Calculated properties

- adsorbate-free m-HfO<sub>2</sub>(-111), ligand transfer O* + TiF4 → O-TiF3* + F*, which hands F to a top Hf atom (originally bonded to 6 O), 1.31 nm² slab cell: transition-state theory on r2SCAN+rVV10 (remark: not checked against measurements; a higher saddle may lie on the way; the barrier may be largely the molecule's release from another site) log10 of the first-order rate constant in s⁻¹ for reaction of the adsorbed reactant at 150 °C 9.6, log10 of the first-order rate constant in s⁻¹ for reaction of the adsorbed reactant at 250 °C 10.4, log10 of the first-order rate constant in s⁻¹ for reaction of the adsorbed reactant at 350 °C 11.0
- AlH<sub>3</sub>(N(CH<sub>3</sub>)<sub>3</sub>) adsorption on Al-terminated Al<sub>3</sub>Ti(110): r2SCAN+rVV10//rev-vdW-DF2 (remark: the same calculation in rev-vdW-DF2 missed its lab check) E<sub>ad</sub> (negative = bound) -1.67 eV, formation energy taking Al(s), CH<sub>4</sub>(g), NH<sub>3</sub>(g) and H<sub>2</sub>(g) as the reference states 1.26 eV
- an extra Sc atom in amorphous InGaZnO4, charge +3, Fermi level at mid-gap, mean over cells' lowest sites: r2SCAN+rVV10 on r2SCAN geometries (remark: not checked against measurements; a learned potential made the glass) solution energy relative to bulk Sc -8.13 eV, formation energy with μ_Sc set to the energy of an isolated Sc atom -12.32 eV
- dehydrated amorphous SiO<sub>2</sub> with strained, exposed Si sites and 1.4 free OH/nm², C atom (bonded to 2 H, C and Ru) of intact adsorbed (2,4-dimethylpentadienyl)(ethylcyclopentadienyl)ruthenium, adsorbed at a surface density of 0.69 × 10¹⁴ per cm²: r2SCAN ΔSCF on r2SCAN+rVV10 geometries (remark: not checked against measurements; one small patch, and a learned potential made the glass; the surface is metastable, as it has a lower form) core-level C 1s binding-energy shift (relative to C bonded to 2 H, C and Ru in gaseous Ru(EtCp)(dmpd)) 1.37 eV, initial-state part of the C 1s shift (relative to C bonded to 2 H, C and Ru in gaseous Ru(EtCp)(dmpd)) 2.09 eV, final-state (screening) part of the C 1s shift (relative to C bonded to 2 H, C and Ru in gaseous Ru(EtCp)(dmpd)) -0.72 eV
- lone indium atom on a free-standing one-layer h-BN membrane with a 21.8° pentagon/heptagon tilt grain boundary of the B-B bonded type, in its adsorbed configuration, reached from the upper face: r2SCAN+rVV10 electrons lost by In according to Bader charge analysis 0.41 e, Hirshfeld magnetic moment of In 0.39 μ_B, total magnetic moment 1 μ_B, shortest In-B distance 2.64 Å
- lithium tantalate (LiTaO<sub>3</sub>) in R3c, LiNbO<sub>3</sub> prototype, [0001] compression, all other stresses zero: r2SCAN (remark: on a k-mesh that may miss the band edges; past the first instability in r2SCAN) calculated energy gap E<sub>g</sub> when compressively strained by 14% 3.55 eV, calculated energy gap E<sub>g</sub> when compressively strained by 16% 3.37 eV, calculated energy gap E<sub>g</sub> when compressively strained by 18% 3.24 eV, calculated energy gap E<sub>g</sub> when compressively strained by 20% 3.12 eV, calculated energy gap E<sub>g</sub> when compressively strained by 22% 3.08 eV, calculated energy gap E<sub>g</sub> when compressively strained by 24% 3.12 eV
- IGZO (InGaZnO<sub>4</sub>) in P2/m, nearest-neighbor V<sub>O</sub>–Li<sub>Zn</sub> pair, with an ordered cation distribution, O site with local environment 3 In + 1 Zn, mean neighbour distance 2.12 Å, net spin moment 0 μB when the charge is +1 and 1 μB when it is 0, in a metastable geometry when it is +1: DD-r2SCAN (remark: one charge is never the lowest (negative U); from an extrapolated curve; such barriers missed their lab check, and real ones can be far lower) ΔE<sub>b</sub> for electron capture, q = +1 (classical, from potential energy curves along the configuration coordinate) 0.03 eV, Marcus barrier height for electron trapping at the defect with charge +1 0.04 eV, Marcus-theory energy barrier to hole capture, initial charge 0 1.48 eV
- the reaction Ru(OH)F4* → RuF4* + OH* on Ru(0001): harmonic transition-state theory on r2SCAN+rVV10//rev-vdW-DF2 (remark: the same calculation in rev-vdW-DF2 missed its lab check on barriers) log10 of the forward rate constant in s⁻¹ at 200 °C 9.0, log10 of the forward rate constant in s⁻¹ at 300 °C 9.7, log10 of the forward rate constant in s⁻¹ at 400 °C 10.3, log10 of the reverse reaction rate per site in s⁻¹ at unit coverages and 300 °C 6.9
- silicon (Si), nearest-neighbor V<sub>Si</sub>–N<sub>Si</sub> pair, charge 0, Cs symmetry, local vibrational mode: the 2nd highest of 2: RPBE at r2SCAN's lattice harmonic vibrational frequency (64-site supercell, single k-point) 650 cm⁻¹
- MoBr<sub>4</sub> (g) + 2 BH<sub>3</sub> (g) = Mo (s) + 2 BHBr<sub>2</sub> (g) + 2 H<sub>2</sub> (g): rev-vdW-DF2 (remark: this method missed its lab check, putting depositions too far uphill) reaction energy without zero-point or thermal corrections -2.30 eV, Gibbs reaction energy at 200 °C, all gases at 1 bar each -2.81 eV, Gibbs reaction energy at 300 °C, all gases at 1 bar each -2.90 eV, Gibbs reaction energy at 400 °C, all gases at 1 bar each -2.98 eV
- amorphous 3:1:2 indium-gallium-zinc oxide, In atom (bonded to 6 O at 2.15 to 2.28 Å), undefected host, quenched structure no. 4: LAK on r2SCAN geometries (remark: such values missed their lab check, which had only other elements; a learned potential made the glass) nuclear quadrupole interaction constant C_Q(¹¹⁵In) 162 MHz
- NaCl-type MgO–CaO superlattice with (111) orientation, alternating 1 and 1 cation layers, zero-stress cell, space group R-3m, pseudocubic axes a ≤ b ≤ c, single domain, 0 K, constant strain: r2SCAN+rVV10 with PBEsol's Born charges and ε∞ (remark: not checked against measurements; r2SCAN+rVV10 misses the rise in permittivity seen in real (Be,Mg)O films) directionally averaged static relative permittivity ε<sub>r</sub> 12.7, cross-plane static dielectric constant κ 12.5, static κ along the a axis 12.7, static dielectric tensor component ε<sub>bb</sub> 12.7, c-axis static dielectric constant 12.7
- W (110), bare, inhibitor layer of phenylphosphonic acid (bound by PhPO3H2 → PC6H6O3* + ½ H2), in-plane cell area 1.48 nm²: r2SCAN+rVV10 (remark: this method missed its lab check on layers' densities and losses) reaction energy per added molecule from 0 to 0.7 per nm² -5.32 eV, reaction energy per added molecule from 0.7 to 1.3 per nm² -5.49 eV, reaction energy per added molecule from 1.3 to 2 per nm² -4.97 eV, reaction energy per added molecule from 2 to 2.7 per nm² -1.76 eV
- the (11-26) twin boundary in WC-type TaN: r2SCAN (remark: not checked against measurements) W<sub>sep</sub> (to plain, relaxed crystal faces) 5.02 J/m2, work of separation of the perfect crystal along the grain boundary planes 7.72 J/m2
- SnTiSb in Fddd, r2SCAN-relaxed structure, a < b < c: LAK average Fermi velocity 4.81 ×10⁵ m/s
- interstitial H near the interface of amorphous Al2O3 on β-Ga2O3(-201), amorphous Al<sub>2</sub>O<sub>3</sub> layer, 1.1 Å away from interface 2, bonded to 1 oxygen when the charge is +1 and to 1 gallium when it is -1: HSE06 (remark: one site in one model) M<sub>tot</sub> (spin) for charge state +1 0.00 μ_B, H–O bond length, the shortest bond of the H atom, in charge state +1 0.971 Å, IAO-based partial atomic charge on H at total charge +1 0.40 e
- OH-terminated amorphous Al<sub>2</sub>O<sub>3</sub> (7.2 OH nm⁻²), reaction CF3C2H4SH → C3H4F3S* + H* (by S-H scission), surface cell area 1.11 nm², p = 10 Pa: transition-state theory on HSE06-D3(BJ)//r2SCAN+rVV10 (remark: r2SCAN+rVV10 missed its lab check on sticking probabilities; a lower path may exist; one patch of a glass that a learned potential made; the product can fall back, so it assumes a further step that takes 1 s; the slab has a lower form; with estimated vibrations) base-10 logarithm of the per-site net rate in s⁻¹ at 150 °C, assuming no competing reactions -9.6, base-10 logarithm of the per-site net rate in s⁻¹ at 250 °C, assuming no competing reactions -10.6, base-10 logarithm of the per-site net rate in s⁻¹ at 350 °C, assuming no competing reactions -11.3, base-10 logarithm of the per-site net rate in s⁻¹ at 450 °C, assuming no competing reactions -11.8
- gallium antimonide (GaSb) in F-43m, coherent (111) twin boundary, rotation-type twin, free-carrier density 2×10²⁰ h⁺/cm³: HSE06 on r2SCAN geometries (remark: not checked against measurements; the cell has little or no gap) fault energy per unit area 19.6 mJ/m²
- the reaction Hf(NH)* → HfN* + H* on Hf/N-terminated HfN(100): harmonic transition-state theory on rev-vdW-DF2 (remark: this method missed its lab check on barriers; the program warned about an electronic state; the barrier may be too low, as DFT didn't follow the whole path) log10 of the forward rate constant in s⁻¹ at 200 °C 3.5, log10 of the forward rate constant in s⁻¹ at 300 °C 5.0, log10 of the forward rate constant in s⁻¹ at 400 °C 6.1, log10 of the reverse reaction rate per site in s⁻¹ at unit coverages and 300 °C 5.0
- InP (F-43m) with Ge on 6.25% of the P sites (1.2×10²¹ cm⁻³), periodic array of neutral dopants, at the undoped r2SCAN+rVV10 lattice, no spin-orbit coupling: r2SCAN (remark: not checked against measurements) rms hole–defect scattering matrix element of the dopant multiplied by supercell volume Ω, for q = 0.76 Å⁻¹ at 0.25 eV from the valence band maximum 150 eV Å³
- H-covered Si(001)-2×1, reaction C (second layer) + Si (top layer) → C (top layer) + Si (second layer) (direct exchange between the top two layers; the two bonded atoms swap places directly, with no adatom or vacancy to help), in-plane supercell area 2.36 nm²: r2SCAN+rVV10 ZPE(final state) − ZPE(initial state) 0.09 eV
- Ar + Sb system (two neutral atoms in free space), minimum-energy electronic state among those found: scalar-relativistic r2SCAN ε<sub>HOMO</sub>(R = 1.2 Å) -3.36 eV, ε<sub>HOMO</sub>(R = 1.3 Å) -3.36 eV, ε<sub>HOMO</sub>(R = 1.4 Å) -3.38 eV, ε<sub>HOMO</sub>(R = 1.5 Å) -3.43 eV, ε<sub>HOMO</sub>(R = 1.6 Å) -3.49 eV, ε<sub>HOMO</sub>(R = 1.8 Å) -3.63 eV
- amorphous Si3N4 with 4.3 NH2 and 4.3 NH per nm², reaction N-H* + HfCpCl3 → N-Hf(C5H5)Cl2* + HCl (HfCpCl3 = trichloro(cyclopentadienyl)hafnium) at a full inhibitor layer of acetylacetone (enol) (bound by Hacac + NH2* → C5H7O2* + NH3; 3.4 per nm²), less one molecule per cell,, 1.16 nm² cell, gas at 10 Pa: transition-state theory on HSE06-D3(BJ)//r2SCAN+rVV10 (remark: not checked against measurements; from a constrained structure, not a true saddle; its edge-sharing tetrahedra may be unusually reactive; one patch of a glass that a learned potential made; the separated products may be too high; the slab has a lower form; with estimated vibrations) base-10 logarithm of the per-site net rate in s⁻¹ at 150 °C, assuming no competing reactions -17.9, base-10 logarithm of the per-site net rate in s⁻¹ at 250 °C, assuming no competing reactions -15.2, base-10 logarithm of the per-site net rate in s⁻¹ at 350 °C, assuming no competing reactions -13.3
- bare Cu(111), reaction HfCpCl3 → Hf(C5H5)Cl2* + Cl* (HfCpCl3 = trichloro(cyclopentadienyl)hafnium), 0.88 nm² cell: optB88-vdW//r2SCAN+rVV10 (remark: not checked against measurements) ΔE<sub>r</sub> for forming the adsorbed products from the non-interacting reactants -0.83 eV
- amorphous gallium zinc oxide with an atomic Ga:Zn ratio of 2:1, Ga atom (neighbours O at 1.82, 1.87 and 1.89 Å; H at 1.57 Å; nearest metal Ga at 2.85 Å; 1.57 Å from the defect) at an O vacancy holding one H (charge +1; as H on metal; the missing O was bonded to 2 Ga and 1 Zn; nearest metals Ga at 1.8 Å, Zn at 2.0 Å, Ga at 2.5 Å, Zn at 3.1 Å and Ga at 3.3 Å): HSE06 on r2SCAN geometries (remark: such values missed their lab check; a learned potential made the glass) ⁷¹Ga quadrupole coupling constant (C_Q) 21.7 MHz, electric-field-gradient (EFG) asymmetry η 0.69
- 1T-Nb<sub>2</sub>CS<sub>2</sub> in P-3m1, cell and coordinates from the r²SCAN meta-GGA: r2SCAN + spin-orbit coupling + Boltzmann transport with a constant relaxation time (remark: the same calculation in r2SCAN missed its lab check on Hall coefficients for a constant mean free path; without dispersion, so weakly bound layers or chains may lie too far apart; so anisotropic that a polycrystal's value can lie far from the mean; numerically unsure, as it hardly conducts in one direction) ordinary Hall coefficient R<sub>0</sub> at 295 K in a weak field parallel to a (negative for electron-like carriers) -0.335 ×10⁻¹⁰ m³/C, R<sub>H</sub> (ordinary, B → 0, B ∥ c, T = 295 K, negative if electron-like) -2.70 ×10⁻¹⁰ m³/C, ordinary Hall effect (OHE) coefficient averaged over orientations at 295 K (weak field, negative for electrons) -1.12 ×10⁻¹⁰ m³/C
- aqueous-phase Si(OH)F<sub>2</sub>-CH<sub>3</sub>, bond at the dash intact, prior to any attack: ωB97M-V/SMD//B3LYP-D4 Wiberg bond order between the central Si and the leaving C 0.84, IAO charge on the central Si atom 1.98 e, IAO partial charge of the leaving carbon atom -0.96 e, E(HOMO) -12.235 eV, LUMO energy (may be a diffuse state) 0.772 eV
- lone Mo ad-atom on Al(100): transition-state theory on RPBE (remark: the same calculation in r2SCAN+rVV10 missed its lab check on barriers; the adatom is metastable, as it's lower once it enters or rearranges the surface; functionals disagree on its spin; the prefactor is assumed, and may be tenfold off; only a scale, as the barrier is under 3 kT) Γ<sub>ex</sub> per path for adatom exchange with a surface atom at 250 °C 9.5e+11 s⁻¹, Γ<sub>ex</sub> per path for adatom exchange with a surface atom at 400 °C 2.1e+12 s⁻¹
- O vacancy with added 2 F near the interface of amorphous SiO<sub>2</sub> on amorphous InGaZnO<sub>4</sub> (model 2), a-SiO<sub>2</sub> side of interface 1, d = 1.7 Å: HISS (remark: one site in one model; includes a wider rearrangement of the stack; not checked against measurements) passivation reaction energy referenced to F<sub>2</sub> molecules, with the Fermi level at mid-gap of amorphous InGaZnO<sub>4</sub> (negative = exothermic) -8.56 eV, passivation reaction energy using 2 HF as the source and giving off H<sub>2</sub> (negative for exothermic), with E<sub>F</sub> at mid-gap of amorphous InGaZnO<sub>4</sub> -2.48 eV